Computed values

## a-In–Ga–Zn–O with cation ratio In:Ga:Zn = 1:3:6, Ga atom (neighbours O at 1.82, 1.85, 1.85 and 1.95 Å; nearest metal In at 3.05 Å), defect-free, quenched sample 8
r2SCAN meta-GGA results
remark: not checked against measurements; a learned potential made the glass
initial-state contribution to the Ga 1s binding energy shift from the average over Ga atoms in the defect-free film: 0.19 eV

## oxygen interstitial close to the amorphous Al₂O₃/amorphous In₃GaZn₂O₈ interface, 6.2 Å into the amorphous In3GaZn2O8 from interface 2, bonded to 1 In + 2 O at charge +2, bonded to 2 In + 1 Zn at charge -2, Fermi level at the VBM of amorphous In3GaZn2O8, against O2 molecules
HISS results
remark: one site in one model; not checked against measurements
defect formation energy in charge state +1: -1.07 eV
defect formation energy in charge state 0: 0.46 eV

## a-Ga-Zn-O (cation ratio Ga:Zn = 2:1), O atom (bonded to 2 Ga and 1 Zn at 1.85 to 2.00 Å) (the lower in coupling of 2 such), defect-free, quenched sample 8
r2SCAN with semicore states results
remark: such values missed their lab check; a learned potential made the glass; the sign means little, as η is near 1
electric quadrupole coupling constant C_Q of the O-17 nucleus: 5.01 MHz

## ordered GeSe₀.₂₅S₀.₇₅ (No. 2), Si interstitial (Siᵢ), an ordered alloy
r2SCAN+rVV10 with HSE06 band edges results
remark: a lower state may be missing
no-phonon line energy for hole trapping by the defect in charge state +1: 0.87 eV
reorganisation energy λ for hole capture by a centre of charge +1: 0.42 eV
mean phonon energy ħω for hole capture at q = +1: 21 meV
lower limit of the Huang-Rhys parameter for hole capture at q = +1: 20.0
ΔEb (classical, nonradiative hole capture, q = +1): 0.13 eV
emission bandwidth at 300 K for hole capture by a center of charge +1: 0.35 eV

## low quartz (SiO₂), Al-Sn pair (Al_Si–Sn_Si), net spin 2 μB at charge +1 and 1 μB at charge 0, in a metastable form at charge 0
r2SCAN meta-GGA results
remark: one charge would lose its carrier to a band; depends on the cell's size; from an extrapolated curve; such barriers missed their lab check, and real ones can be far lower
Marcus hole-capture barrier, q = 0: 0.23 eV

## a bilayer of HfSSe (Se-Hf-S from the bottom) on HfS2 midway between AbC AcB and AbC BaC stacking, sites lettered from the bottom, anions in capitals, strained to a common lattice
DFT-LDA results
remark: not checked against measurements
stacking energy ΔE_stack relative to the AbC AcB registry: 13.69 meV per unit cell
interlayer gap Δz between the interfacial atomic planes: 3.025 Å
out-of-plane potential difference (top minus bottom, in vacuum): 43.4 mV

## ordered Hf₀.₅Zr₀.₅O₂ (No. 65), Ce substitutional on Zr (Ce_Zr), with the pure elements as reservoirs
rev-vdW-DF2 with HSE06 band edges results
remark: not checked against measurements
energy of defect formation with the Fermi level at the gap centre: 0.92 eV
equilibrium charge state for a mid-gap Fermi level: 0.00 e

## surface step TaCl₅* + Al* → TaCl₄* + AlCl* on the Al-terminated Al₃Ta(110) surface carrying 17.2 preadsorbed Al per nm², 1.4 nm² cell
harmonic transition-state theory on optB88-vdW//rev-vdW-DF2 results
remark: the same calculation in rev-vdW-DF2 missed its lab check on clean surfaces' barriers; an adsorbed state may be short-lived; may be too fast, as any rise to the separated fragments isn't counted
log10 of the forward rate constant in site⁻¹ s⁻¹ at 200 °C and unit coverages: 12.8
log10 of the forward rate constant in site⁻¹ s⁻¹ at 300 °C and unit coverages: 13.0
log10 of the forward rate constant in site⁻¹ s⁻¹ at 400 °C and unit coverages: 13.1

## clean InSb(110) surface, reaction SiH4(g) → SiH3* + H* (dissociative adsorption; SiH3 goes to the Sb atom and H to the In atom) at two bonded surface atoms (bare In and bare Sb), 1.80 nm² cell
r2SCAN+rVV10 results
QTAIM (Bader) charge of the reacting Sb atom at the transition state: -0.54 e
QTAIM (Bader) charge of the reacting In atom at the transition state: 0.56 e
QTAIM (Bader) charge of the reacting Si atom at the transition state: 2.47 e
QTAIM (Bader) charge of the reacting H atom at the transition state: -0.68 e

## Si₂H₆* + F* → SiH₃SiH₂* + HF* on Si-terminated Mo₃Si(110) with a F precoverage of 14.8 per nm², 1.35 nm² cell
rev-vdW-DF2 results
remark: this method missed its lab check on clean surfaces' barriers; the surface itself rearranges; the layer rearranges into a lower form than its reference; it may split as it lands; the layer has a lower arrangement that the search missed; the barrier may be too high, as the path starts above the reactants' lowest state; the layer rearranges into a higher form than its reference, and a lower one may exist; may include a further rebuilding of the surface
activation barrier from reactants adsorbed at infinite separation: 2.10 eV

## V_O + 2F defect close to the Si₄O₅N₂/Si(001) interface, 4.7 Å into the amorphous Si4O5N2 from interface 1
HISS results
remark: one site in one model; shallow levels aren't counted; its depth differs with its charge
single stable charge state over the full range of EF in the Si gap: 0.00 e

## bare Al(111), ordered monolayer of the phosphonic acid C6H7O3P (R-PO(OH)2 → RPO3H* + ½ H2, R = phenyl), 3.63 molecules per nm², 1 per cell
r2SCAN+rVV10 on rev-vdW-DF2 geometries results
remark: not checked against measurements
Φ_bare: 4.17 eV